Computed values

Q: What does PBEsol + Landauer transport give for the 57° (6 -1 -5 -9)/(-2 5 -3 -11) asymmetric GB in hcp Ru (remark: the same calculation in r2SCAN missed its lab check)?
A: The specific resistance is 0.688 fΩ m², the mean electron reflection probability (incident from the (6 -1 -5 -9) grain) is 53.8 %, the mean electron reflection probability (incident from the (-2 5 -3 -11) grain) is 55.1 % and the Landauer conductance per area is 0.7908 ×10¹⁵ S/m².

Task: estimate the r²SCAN result for a Zn atom (bonded to 2 O and 1 H; to 3 O without the defect; 1.51 Å from the defect) at an O vacancy holding one H (charge -1; as H on metal; the missing O was bonded to 1 In, 1 Ga and 1 Zn; nearest metals Zn at 1.5 Å, Ga at 1.6 Å, In at 2.4 Å, Ga at 3.1 Å and Zn at 3.3 Å) in amorphous multicomponent oxide with In, Ga and Zn cations in a mole ratio of 1:3:2 (remark: such values missed their lab check; a learned potential made the glass; the structure isn't a minimum in HSE06; metals trap two of the electrons, and in HSE06 such forms are almost never as stable as charge +1; the sign means little, as η is near 1).
Answer: quadrupole coupling C_Q of ⁶⁷Zn -16.7 MHz and field-gradient asymmetry η 0.94

Q: What does rev-vdW-DF2 give for CH3OH adsorbed on the Mo(111) surface (remark: this method missed its lab check on binding energies)?
A: The harmonic free energy of adsorption at 10 Pa (200 °C) is 0.25 eV, the harmonic free energy of adsorption at 10 Pa (300 °C) is 0.48 eV and the harmonic free energy of adsorption at 10 Pa (400 °C) is 0.71 eV.

Q: What does HSE06 give for the (O_i–Mg_Si) defect complex in β-silicon nitride (lowest-energy structure taken separately for each charge) (remark: the supercell may bias an open shell's anisotropy; not checked against measurements)?
A: The lowest principal value of the elastic dipole (positive if it expands the crystal) (charge -1, Fermi level at the valence band top) is 15.7 eV, the middle principal value of the elastic dipole (positive if it expands the crystal) (charge -1, Fermi level at the valence band top) is 19.7 eV and the highest principal value of the elastic dipole (positive if it expands the crystal) (charge -1, Fermi level at the valence band top) is 24.1 eV.

Task: estimate the r²SCAN result for an O atom (bonded to 1 In, 1 Ga and 2 Zn; 2.82 Å from the defect) at an O vacancy holding two H (charge +2; as one H on metal and a hydroxyl; the missing O was bonded to 2 In and 2 Zn; nearest metals Zn at 1.7 Å, Zn at 1.9 Å, In at 2.9 Å, In at 3.4 Å and Ga at 3.5 Å) in amorphous InGaZnO4 generated with a cooling rate of 270 K/ps (remark: not checked against measurements; a learned potential made the glass; includes a lasting rearrangement of the glass; without the cell's charged background, about 0.2 eV higher per unit of positive charge; with the core hole its sign may differ).
Answer: initial-state O 1s binding-energy shift (relative to its element's mean in the defect-free film) 0.48 eV and initial-state O 1s binding-energy shift (relative to the same atom without the defect) 0.43 eV

Q: What does ωB97M-V/C-PCM//B3LYP-D4 with no outer waters give for the aqueous equilibrium [Al(H2O)6]³⁺ + C3H5O3⁻ ⇌ [Al(C3H5O3)(H2O)4]²⁺ + 2 H2O (ligand, in any protonation state: L-lactate) (remark: the same calculation in ωB97M-V/SMD missed its lab check)?
A: The log10 of the binding constant at 25 °C is 17.6.

Q: What does GGA-PBEsol give for the band of the skeletal bend at C bonded to three C and N (mixed with the skeletal bend at Mo bonded to three N and O; rock of CH3 bonded to C; the 3rd highest in wavenumber of 3 such; 4 modes per cell) at the reacting site after the step O-H* + Mo(NtBu)2(NMe2)2 → O-Mo(NtBu)2(NMe2)* + HNMe2 on α-cristobalite SiO2(101) with a single-silanol density of 4.9 nm⁻² (A_cell = 1.6 nm²) (remark: such values missed their lab check in r2SCAN+rVV10; the product may have lower forms; less sure, as it couples to atoms that were held)?
A: The harmonic wavenumber (intensity-weighted mean) is 354 cm-1.

Task: estimate the optB88-vdW//rev-vdW-DF2 result for CH3CH2CH3(ads) → CH3CH2CH2(ads) + H(ads) on Al3Sc(111) with mixed Al/Sc termination (remark: the same calculation in rev-vdW-DF2 missed its lab check).
Answer: activation barrier from the adsorbed reactant 1.38 eV and energy of the transition state relative to the gas-phase reactant 0.94 eV

Task: estimate the r²SCAN result for SnPb3Zr5 [P6_3/mcm, no. 193] (r²SCAN geometry).
Answer: mean Fermi velocity 3.96 ×10⁵ m/s

Task: estimate the r²SCAN result for O-deficient site (V_O) with added H close to the a-Al2O3/a-InGaZnO4 interface (z = 6.4 Å into amorphous InGaZnO4, with z = 0 at interface 1) (remark: one site in one model; the defect moves or rebonds away from this site; a lower structure may be missing; the passivant doesn't stay bonded at the defect; includes a wider rearrangement of the stack; not checked against measurements).
Answer: binding energy (positive if bound) relative to a free H atom (Fermi level at the VBM of amorphous InGaZnO4) 4.47 eV, binding energy (positive if bound) relative to a free H atom (Fermi level at mid-gap of amorphous InGaZnO4) 3.71 eV and binding energy (positive if bound) relative to a free H atom (Fermi level at the CBM of amorphous InGaZnO4) 2.96 eV

Task: estimate the DD-r2SCAN + one-dimensional multiphonon theory with HSE06 coupling result for Ta_Hf in o-hafnium oxide [Pca2_1, no. 29] (total magnetic moment 1 μB for q = -2 and 0 μB for q = -3, metastable configuration at q = -3) (remark: one charge is never the lowest (negative U); such values missed their lab check badly, and real capture can be far faster).
Answer: direct multiphonon capture cross-section at 300 K (electron capture at charge -2) 6.3e-18 cm²

Task: estimate the CCSD(T)//ωB97X-D3(BJ) result for dissociative ionization of gaseous FeCl2(CO) to FeCl2⁺ + CO + 2e⁻ by electron impact (remark: not checked against measurements).
Answer: thermochemical threshold energy at 0 K 10.62 eV

Q: What does r2SCAN ΔSCF on r2SCAN+rVV10 geometries give for an O atom (in C2HF3O2; bonded to H and C) of reacted CF3COOH (inserted into a surface Si-Si bond) on Cl-terminated Si(100)-(2×1) (one Cl per dimer atom) (coverage 0.85 × 10¹⁴ cm⁻²) (remark: other products may be lower)?
A: The core-level O 1s binding energy (from the vacuum level of the adsorbate-free surface, calibrated to one measured line) is 538.72 eV.

Task: estimate the scalar-relativistic r2SCAN result for a two-atom system of uncharged Kr and Bi in free space (lowest-lying state found, unrestricted orbitals).
Answer: expectation value of S² (2.4 Å apart) 0.75, expectation value of S² (2.6 Å apart) 3.75, expectation value of S² (2.8 Å apart) 3.75, expectation value of S² (3 Å apart) 3.75, expectation value of S² (3.25 Å apart) 3.75 and expectation value of S² (3.5 Å apart) 3.75

Task: estimate the HSE06 (partly with r2SCAN force constants) + T-matrix result for K_C in cubic diamond (carbon) (net charge: +1, number of unpaired electrons: 2) (remark: not checked against measurements; leaves out scattering by the defect's spin or reorientation; from a small supercell, whose images affect the defect strongly; rough, as it relaxed to another structure than r2SCAN's; that move may be an artifact of one k-point).
Answer: resonant phonon-scattering frequency 6.4 THz

Task: estimate the transition-state theory on ωB97M-V//r2SCAN+rVV10 result for the reaction O-H* + ZnEt2 → O-ZnEt* + C2H6 (ZnEt2 = diethylzinc) on amorphous Al2O3 with 7.2 OH/nm² (1.11 nm² surface unit cell, gas-phase pressure of 10 Pa) (remark: not checked against measurements; one patch of a glass that a learned potential made; the slab has a lower form).
Answer: Arrhenius activation energy of desorption of the gaseous product (250 °C) 0.23 eV and log10 of the rate constant of desorption of the gaseous product in s⁻¹ (250 °C) 12.7